Calculated properties

r2SCAN predicts that an ordered alloy with tin at a site fraction x = 1/16 on the ruthenium sublattice of ruthenium (Ru) (space group No. 194) (electrically neutral P$\bar{6}$m2 cell of Ru$_{15}$Sn, tensile test along [0001], fully relaxed apart from the imposed strain) (remark: run without spin, though a magnetic state lies lower at the highest stress) has an ε$_{trans}$ along [2$\bar{1}$$\bar{1}$0] at ε$_{axial}$ = +11.2% of -2.2 %, an ε$_{trans}$ along [2$\bar{1}$$\bar{1}$0] at ε$_{axial}$ = +12.5% of -2.4 %, an ε$_{trans}$ along [2$\bar{1}$$\bar{1}$0] at ε$_{axial}$ = +15% of -2.8 % and an ε$_{trans}$ along [2$\bar{1}$$\bar{1}$0] at ε$_{axial}$ = +17.5% of -3.2 %. r2SCAN gives zirconium nitride (ZrN) (space group No. 225) (uniaxial tension along [111] superimposed on a constant hydrostatic tensile stress of 2 GPa, other stress components relaxed, stress and strain relative to the hydrostatic state) (remark: past the first instability in r2SCAN) an ε$_{trans}$ along [1$\bar{1}$0] at ε$_{axial}$ = +20% of -3.6 %, an ε$_{trans}$ along [1$\bar{1}$0] at ε$_{axial}$ = +22.5% of -3.7 %, an ε$_{trans}$ along [1$\bar{1}$0] at ε$_{axial}$ = +25% of -3.8 %, an ε$_{trans}$ along [1$\bar{1}$0] at ε$_{axial}$ = +27.5% of -3.9 %, an ε$_{trans}$ along [1$\bar{1}$0] at ε$_{axial}$ = +30% of -4.0 % and an ε$_{trans}$ along [1$\bar{1}$0] at ε$_{axial}$ = +32.5% of -4.0 %. r2SCAN gives an ordered alloy with hafnium at a site fraction x = 1/8 on the titanium sublattice of titanium nitride (TiN) (space group No. 225) (neutral Ti7HfN8 cell of symmetry Fm-3m, in tension along [100], other stresses relaxed) an ε$_{trans}$ along [010] at ε$_{axial}$ = +13.8% of -2.0 %, an ε$_{trans}$ along [010] at ε$_{axial}$ = +15% of -2.1 % and an ε$_{trans}$ along [010] at ε$_{axial}$ = +17.5% of -2.4 %. r2SCAN gives barium titanate (BaTiO$_3$) (space group No. 99) (tetragonal perovskite structure, tensile loading in the [111] direction, all other stress components relaxed) (remark: in r2SCAN the structure is unstable, or nearly so, even before it's strained; the structure may change to another form before the highest stress) a transverse strain ε$_⊥$ orthogonal to [1$\bar{1}$0] and the load under an applied tensile strain of 8.4% of -2.8 %, a transverse strain ε$_⊥$ orthogonal to [1$\bar{1}$0] and the load under an applied tensile strain of 8.8% of -3.1 %, a transverse strain ε$_⊥$ orthogonal to [1$\bar{1}$0] and the load under an applied tensile strain of 10% of -3.5 %, a transverse strain ε$_⊥$ orthogonal to [1$\bar{1}$0] and the load under an applied tensile strain of 11.2% of -3.8 %, a transverse strain ε$_⊥$ orthogonal to [1$\bar{1}$0] and the load under an applied tensile strain of 11.9% of -4.0 % and a transverse strain ε$_⊥$ orthogonal to [1$\bar{1}$0] and the load under an applied tensile strain of 12.5% of -4.2 %. r2SCAN predicts that boron arsenide (BAs) (space group No. 216) (constant hydrostatic P = 4 GPa, tension ∥ [100], other σ$_{ij}$ relaxed, σ and ε referenced to the state under P alone) has an ε$_{trans}$ along [010] at ε$_{axial}$ = +15% of -1.7 %, an ε$_{trans}$ along [010] at ε$_{axial}$ = +17.5% of -1.8 %, an ε$_{trans}$ along [010] at ε$_{axial}$ = +20% of -1.8 %, an ε$_{trans}$ along [010] at ε$_{axial}$ = +22.5% of -1.8 %, an ε$_{trans}$ along [010] at ε$_{axial}$ = +25% of -1.7 % and an ε$_{trans}$ along [010] at ε$_{axial}$ = +27.5% of -1.7 %. r2SCAN predicts that ZnCu (space group No. 221) (tensile axis ∥ [111], all other σ$_{ij}$ = 0) (remark: past the first instability in r2SCAN) has an ε$_{trans}$ along [1$\bar{1}$0] at ε$_{axial}$ = +5% of -1.0 %, an ε$_{trans}$ along [1$\bar{1}$0] at ε$_{axial}$ = +7.5% of -1.5 %, an ε$_{trans}$ along [1$\bar{1}$0] at ε$_{axial}$ = +10% of -2.1 %, an ε$_{trans}$ along [1$\bar{1}$0] at ε$_{axial}$ = +12.5% of -2.5 %, an ε$_{trans}$ along [1$\bar{1}$0] at ε$_{axial}$ = +15% of -3.1 % and an ε$_{trans}$ along [1$\bar{1}$0] at ε$_{axial}$ = +17.5% of -3.6 %. r2SCAN gives V2AlC (space group P63/mmc) (MAX-phase structure, in tension along [2-1-10], other stresses relaxed) (remark: run without spin, though a magnetic state lies lower at the highest stress) a transverse strain ε$_⊥$ orthogonal to [0001] and the load under an applied tensile strain of 1% of -0.2 %, a transverse strain ε$_⊥$ orthogonal to [0001] and the load under an applied tensile strain of 2.5% of -0.4 %, a transverse strain ε$_⊥$ orthogonal to [0001] and the load under an applied tensile strain of 5% of -0.9 %, a transverse strain ε$_⊥$ orthogonal to [0001] and the load under an applied tensile strain of 7.5% of -1.4 %, a transverse strain ε$_⊥$ orthogonal to [0001] and the load under an applied tensile strain of 10% of -1.8 % and a transverse strain ε$_⊥$ orthogonal to [0001] and the load under an applied tensile strain of 12.5% of -2.0 %. r2SCAN predicts that barium zirconate (BaZrO$_3$) (space group No. 221) (cubic perovskite, uniaxial tension along [100], lateral stresses relaxed) has a transverse strain ε$_⊥$ orthogonal to [010] and the load under an applied tensile strain of 1% of -0.2 % and a transverse strain ε$_⊥$ orthogonal to [010] and the load under an applied tensile strain of 2.5% of -0.5 %.